Simulation summary

a single W-for-Ti substitution 1.1 Å under the mixed Si–Ti termination of Ti5Si3(0001) was studied in r2SCAN+rVV10 on rescaled rev-vdW-DF2 geometries (remark: the same calculation in rev-vdW-DF2 missed its lab check on pure metals; the slab may have a lower magnetic state), where its substitution energy of W for Ti relative to bulk W and bulk Ti equals 0.67 eV.

Within r²SCAN, As on Hf's site in monoclinic HfO2 (P21/c) (net spin 1 μB at charge -2 and 0 μB at charge -3) (remark: one charge is never the lowest (negative U); the same atoms are lower as another defect; this method missed its lab check) is found to have a (3-/2-) thermodynamic transition level above the valence band edge of 4.29 eV and a (3-/2-) thermodynamic transition level below the conduction band edge of 0.30 eV.